crystal & method & remark & result \\
\hline
+2%-strained vanadium (110) surface with adsorbed O atoms & RPA (GPAW, free layers: 2, layers: 4) & - & ΔE_ads(O, 1/2 → 1 ML) -3.69 eV \\
antimony substituted for silicon at site 2 (next to 1 Ti and 4 Si) in atomic layer 1 of wide sample 9 of an amorphous Ti0.50Si0.50 contact on silicon & HSE06 (our DFT code, unrelaxed, spin orbit: False) & - & energy of segregation from the bulk -0.76 eV; electron barrier height shift -0.105 eV \\
+10%-strained platinum (111) surface with adsorbed O atoms & the mean of r2SCAN and BEEF-vdW & - & adsorption energy ΔE_O at θ = 1/4 ML -1.73 eV; work function change at 1/4 ML 0.21 eV; energy of interchanging the first and second layers of the O-covered surface 0.00 eV/atom \\
Σ7(123) grain boundary in Ir with substitutional S at the tight site & r2SCAN (our DFT code, on a learned potential's structure, mesh ang: 32) & - & energy of segregation per defect -0.18 eV; grain boundary formation energy 1.44 J/m2 \\
Al-doped a-Ti0.50Si0.50/Si contact (wide-cell sample 3, dopant on Si site 3 in plane 5, with 4 Si neighbors) & r2SCAN (VASP, unrelaxed) & - & energy of segregation from the bulk -0.71 eV; electron barrier height shift 0.407 eV \\
Σ9(221) boundary in copper with carbon segregated to interstitial site 3 & r2SCAN (VASP, on a learned potential's structure, coarse mesh) & - & energy of segregation per defect -0.32 eV \\
H2(H3C)Si-OSiH3 molecule & ωB97M-V (PySCF) & - & ΔE_rxn with atomic F -0.960 eV \\
Ge diffusion via the O-Sn-O path around site 6 in SiO2/Si(110) interface model D at a strain of +2.0% (Sn on a Si⁴⁺ site, Si-O-Si bond angles of 127° and 123°) & HSE06 hybrid DFT & the structure didn't stay intact & defect formation energy relative to the atom in c-Si 1.40 eV \\